First-principles data

We ran DFT (LDA) on tetragonal MnFeAl (P4/nmm) and found that its density of states within about 0.2 eV of the Fermi level is 1.365 states/eV per atom, its spin polarisation near the Fermi level is 41.64 % and its largest spin moment on one atom is 1.026 μB.

We ran HSE03 on Mo<sub>2</sub>GaC MAX phase (P6<sub>3</sub>/mmc) and found that its density of states within about 0.2 eV of the Fermi level is 0.480 states/eV per atom.

When SrAg2GaGe (Imm2) (on the lattice of SrZn2GaGe) is calculated with DFT-PBEsol, the density of states within about 0.2 eV of the Fermi level is 0.361 states/eV per atom, the Drude plasma energy (mean over directions) is 5.121 eV and the resistivity times mean free path, ρλ (mean over directions) is 14.86 10⁻¹⁶ Ω m².

We ran DFT (LDA) on cubic MgTiAuZn (F-43m) and found that its density of states within about 0.2 eV of the Fermi level is 0.522 states/eV per atom, its mean Fermi velocity is 3.924 10⁵ m/s, its shear modulus (Hill average) is 54.50 GPa, its Young's modulus (Hill average) is 143.5 GPa, its elastic constant C11 is 161.0 GPa and its elastic constant C12 is 114.9 GPa.

When orthorhombic ordered In<sub>0.5</sub>Ga<sub>0.5</sub>Sb (C222) is calculated with DFT (LDA), the density of states within about 0.2 eV of the Fermi level is 0.394 states/eV per atom and the mean Fermi velocity is 10.55 10⁵ m/s.

We ran DFT (LDA) on cubic Ti<sub>2</sub>PdAg (Fm-3m) (on the lattice of Sc2PdAg) and found that its density of states within about 0.2 eV of the Fermi level is 1.917 states/eV per atom, its mean Fermi velocity is 1.992 10⁵ m/s, its spin polarisation near the Fermi level is 9.50 % and its largest spin moment on one atom is 0.200 μB.

We ran DFT-PBEsol on Ni2SnSb (P-6m2) and found that its density of states within about 0.2 eV of the Fermi level is 0.489 states/eV per atom, its mean Fermi velocity is 6.592 10⁵ m/s, its Drude plasma energy (mean over directions) is 6.270 eV, its Drude plasma energy (in the basal plane) is 6.905 eV, its Drude plasma energy (along c) is 4.752 eV and its resistivity times mean free path, ρλ (mean over directions) is 9.592 10⁻¹⁶ Ω m².

When trigonal HfNi<sub>2</sub>P<sub>2</sub> (P-3m1) is calculated with r2SCAN+rVV10 (remark: doubtful: the average over energy may be far from the value at the Fermi level itself, and can even change the other way), the density of states within about 0.2 eV of the Fermi level is 0.719 states/eV per atom.

When rhombohedral ZnZr<sub>2</sub>N (R3m) is calculated with DFT (LDA), the density of states within about 0.2 eV of the Fermi level is 0.667 states/eV per atom and the mean Fermi velocity is 2.985 10⁵ m/s.

When cubic MgLu<sub>3</sub>N (Pm-3m) is calculated with TPSS, the density of states within about 0.2 eV of the Fermi level is 1.034 states/eV per atom.

We ran DFT (LDA) on triclinic ordered Ba<sub>1.5</sub>Sr<sub>0.5</sub>N<sub>2</sub>Cl (P1) and found that its density of states within about 0.2 eV of the Fermi level is 0.444 states/eV per atom.

When Al4Sb3As (R-3m) (at 3 GPa) is calculated with DFT (r2SCAN), the density of states within about 0.2 eV of the Fermi level is 0.379 states/eV per atom.